{"compound": "lead lanthanum fluoride (Pb2LaF7)", "space_group": "#44", "method": "HSE", "E_form [eV/atom]": -3.1}
{"compound": "lithium manganese selenide (LiMnSe2)", "space_group": "#156", "method": "r2SCAN+rVV10", "E_form [eV/atom]": -0.8}
{"compound": "LuO3H3", "space_group": "#1", "method": "r2SCAN+D4", "E_form [eV/atom]": -2.1}
{"compound": "cesium protactinium selenide (Cs3PaSe4)", "space_group": "#62", "system": "treated as non-magnetic", "method": "r2SCAN+rVV10", "E_form [eV/atom]": -1.4}
{"compound": "Mg4TiGe3O12", "space_group": "P1", "method": "HSE", "E_form [eV/atom]": -2.4}
{"compound": "ZnO", "space_group": "P42/mnm", "method": "r²SCAN", "E_form [eV/atom]": -1.6, "expt.": "ZnO (P63mc): formation enthalpy -350.46 kJ/mol (single crystal, 298.15 K, calorimetry)"}
{"compound": "WOCl3", "space_group": "#102", "method": "GGA-PBE", "E_form [eV/atom]": -1.3, "expt.": "WOCl3 (phase not stated): formation enthalpy -694.1 kJ/mol (single crystal)"}
{"compound": "LuOF", "space_group": "#129", "method": "HSE", "E_form [eV/atom]": -3.9}
{"compound": "Pd6HgAl intermetallic", "space_group": "#123", "method": "r²SCAN", "E_form [eV/atom]": -0.4}
{"compound": "manganese titanium ruthenium oxide (Mn2TiRuO6)", "space_group": "#148", "method": "r2SCAN+U", "E_form [eV/atom]": -2.2}
{"compound": "KOH·2H2O", "space_group": "#38", "method": "r2SCAN+rVV10", "E_form [eV/atom]": -1.2, "expt.": "KOH(H2O)2 (phase not stated): formation enthalpy -251.2 kcal/mol (298.15 K)"}
{"compound": "Rb5Co2S5", "space_group": "P21/m", "method": "r²SCAN", "E_form [eV/atom]": -1.0}